First-principles data

1. Nb4W3Mo4 in C2/m, no. 12: DFT (PBEsol) calculated band gap 0.00 eV
2. Rb2HfClBr5 in I4mm: HSE06 hybrid DFT calculated widest gap near the Fermi level 4.429 eV, calculated gap between filled and empty levels 4.429 eV
3. LaPd5Ag2 in I4/mmm, no. 139: MACE-MPA-0 (machine-learned potential) elastic constant C44 45.47 GPa, Poisson's ratio (Hill average) 0.351, longitudinal speed of sound in a polycrystal 3.775 km/s, transverse speed of sound in a polycrystal 1.807 km/s, elastic Debye temperature 231.0 K
4. TiCrMnAl (1 1 0) in F-43m, no. 216, 6.3-Å-thick slab: r2SCAN meta-GGA (remark: doubtful) magnetic moment 1.35 μB/atom